DFT results

| Crystal | Symmetry | Functional | Total magnetic moment per atom [μ_B/atom] | experimental value |
|---|---|---|---|---|
| strontium nickel titanium sulfide SrNiTiS3 | No. 11 | r²SCAN | 0.00 | - |
| CrRh3 | Pmmn | r²SCAN | 0.00 | - |
| Rb2NpCl4F2 | No. 12 | r²SCAN+rVV10 | 0.33 | - |
| HfTi8 | I4/mmm | r²SCAN | 0.00 | - |
| GdMnFeSi2 | I-4m2 | r²SCAN | 0.00 | - |
| La-Ag-Sn compound La5AgSn3 | No. 193 | r²SCAN | 0.22 | - |
| Ba-Pt compound Ba5Pt | No. 8 | r²SCAN | 0.00 | - |
| rubidium zinc oxide Rb3ZnO3 | No. 12 | r²SCAN | 0.14 | - |
| Ti-Co-Rh compound TiCo4Rh | No. 216 | r²SCAN | 1.13 | - |
| Y2Ni17 | P63/mmc | r²SCAN | 0.48 | saturation moment per atom 0.242 μB (magnetic measurement) |
| MnRhPd6 | C2/m | r²SCAN | 0.32 | - |
| CuMn7(PO4)12 | No. 1 | r²SCAN+U | 0.00 | - |
| Sc2NbSi2 | P4/mbm | r²SCAN | 0.00 | - |
| Sr-Ni-In compound SrNi2In | No. 51 | r²SCAN | 0.06 | - |
| BaCoNpO5 | C2/c | r²SCAN+U | 0.50 | - |
| sodium calcium neptunium chloride NaCaNpCl6 | No. 163 | r²SCAN+U | 0.44 | - |